First-principles data

Q: What does PBEsol give for the (111) facet of cuprite (cuprous oxide) (7.5 Å thick film)?
A: The electron affinity (EA) is 4.59 eV.
Experiment gives Cu2O (cuprite, Pn-3m) an electron affinity of 3.3 eV (approximate).

Q: What does PBEsol give for a (010)-oriented In6P3Sb2As surface (Cm, monoclinic) (6.5 Å thick film)?
A: The electron affinity (EA) is 4.57 eV.

Q: What does PBEsol give for a (11-20)-oriented magnesium germanium nitride surface (R3m, rhombohedral) (6.4 Å thick film)?
A: The electron affinity (EA) is 4.08 eV.

Q: What does HSE06@PBE give for a (100)-oriented hafnium oxide surface (Pca2_1, orthorhombic) (10.4 Å thick film)?
A: The electron affinity (EA) is 2.43 eV.
Experimentally, HfO2 (phase not stated) has an electron affinity of 2.7 eV.

Q: What does HSE06 give for a (100)-oriented LiBGeO4 surface (I-4, tetragonal) (6.8 Å thick film)?
A: The electron affinity (EA) is 2.67 eV.

Q: What does LAK give for a (100)-oriented LiC surface (Immm, orthorhombic) (9.1 Å thick film)?
A: The electron affinity (EA) is 2.39 eV.

Q: What does HSE06 give for the (010) surface of Ge5STe4 (Cm) (8.1 Å film)?
A: The electron affinity (EA) is 3.86 eV.

Q: What does HSE06@PBE give for the (100) surface of stishovite (SiO2) (P42/mnm) (10.5 Å film)?
A: The electron affinity (EA) is 3.21 eV.
Experimentally, SiO2 (phase not stated) has an electron affinity of 0.9 eV.

Q: What does PBE give for the (11-20) surface of In2Ga2AlP5 (R3m) (6.0 Å film)?
A: The electron affinity (EA) is 4.76 eV.

Q: What does r2SCAN give for the (100) surface of In5P3Sb2 (Imm2) (4.3 Å film)?
A: The electron affinity (EA) is 3.58 eV.

Q: What does PBEsol give for a (11-20)-oriented Sn2GePb surface (P3m1, trigonal) (4.5 Å thick film)?
A: The electron affinity (EA) is 4.35 eV.

Task: estimate the WC result for the (11-20) surface of GaInAsBi (R3m) (6.7 Å film).
Answer: electron affinity (EA) 4.32 eV